DFT results

GaSb(110)/c-BN(110) stack by r²SCAN+rVV10 → work of separation 0.330 J/m², shortest distance across 2.61 Å, interface dipole -1.06 eV
Li(100)/PtTe₂(0001) stack by r²SCAN+rVV10 → work of separation 1.31 J/m², shortest distance across 2.56 Å, contact potential -1.50 eV
P-3m1 Ti2O(01-11) on P6/mmm NdGa2(10-11) by r²SCAN+rVV10 → work of separation 2.67 J/m², shortest distance across 2.58 Å, contact potential -0.292 eV
LiCl(100)/Si₂N₂O(110) stack by r²SCAN+rVV10 → work of separation 1.12 J/m², shortest distance across 1.96 Å, interface dipole -0.841 eV
K₃P(0001)/KI(110) heterointerface by r²SCAN+rVV10 with HSE06 band edges → valence offset (film less substrate) 3.43 eV, conduction offset (film less substrate) -0.404 eV
monolayer PtTe₂ stacked on monolayer Bi₂Te₃ by r²SCAN+rVV10 (remark: unreliable, as it has next to no gap) → binding energy 14.7 meV/Å², spacing 3.62 Å, interface dipole -0.0552 eV
W(110) on CaF2(110) (fluorite structure) by r²SCAN+rVV10 with HSE06 band edges → electron barrier 3.44 eV
Ca/SiGe(100) interface by r²SCAN with HSE06 band edges → electron barrier 0.238 eV, hole barrier 0.797 eV
Cu(111)–TiN(110) interface by r²SCAN+rVV10 → work of separation 2.67 J/m², work of adhesion (at most twice the metal's surface energy) 2.67 J/m², contact angle 63.7 degrees, spacing 2.13 Å
MnTe(0001)/ZnTe(111)B heterointerface by r²SCAN+rVV10 with HSE06 band edges → valence offset (film less substrate) -0.897 eV, conduction offset (film less substrate) -1.87 eV
Sr₂Ta₂O₇(010)/InGaAs₂(001) [zincblende (100)] heterointerface, fit 2 by r²SCAN+rVV10 with HSE06 band edges → valence offset (film less substrate) -3.41 eV, conduction offset (film less substrate) 0.383 eV
AgAlS₂(101)/NbRuSb(110) stack by r²SCAN+rVV10 → work of separation 1.68 J/m², shortest distance across 2.45 Å, interface dipole 0.486 eV
MgSe₂(110)/tetragonal HfO₂(100) stack by r²SCAN+rVV10 → work of separation 1.07 J/m², shortest distance across 1.98 Å, interface dipole 1.63 eV
Ir(111)/trigonal La₂O₃(0001) stack, fit 2 by r²SCAN+rVV10 (remark: this method failed a lab check: work of separation) → work of separation 1.33 J/m²
monolayer YOBr stacked on monolayer In2Se3-tet by HSE06 with r²SCAN's spin-orbit shift → computed lower sheet's gap 1.50 eV, computed upper sheet's gap 5.89 eV
TiAl(101)/Ru(101̄1) stack, fit 2 by r²SCAN+rVV10 → work of separation 5.66 J/m², shortest distance across 2.47 Å, contact potential -0.644 eV